Simulation summary

With HSE06, we obtain for BaSi2O5 [P2_1/c] a theoretical minimum direct band gap of 6.59 eV.

Calculations on ordered HfSe1.75S0.25 [P3m1] with HSE06 yield a theoretical minimum direct band gap of 1.35 eV and a theoretical band gap with SOC of 1.00 eV.

With HSE06, we obtain for Zn3BeTe4 [Pmn2_1] a theoretical minimum direct band gap of 2.63 eV.

With HSE06, we obtain for BaBeTe2 [I-42d] a theoretical minimum direct band gap of 1.71 eV.

Calculations on ThTeSe [P-62m] with HSE06 yield a theoretical minimum direct band gap of 0.28 eV and a theoretical band gap with SOC of 0.00 eV.

Calculations on Ca2Bi2O7 [Imma] with HSE06 yield a theoretical minimum direct band gap of 1.90 eV.

With r²SCAN+D3, we obtain for VSb2I2 [P-3m1] a theoretical minimum direct band gap of 1.41 eV.

Calculations on BaSrSF2 [Amm2] with HSE06 yield a theoretical minimum direct band gap of 4.15 eV.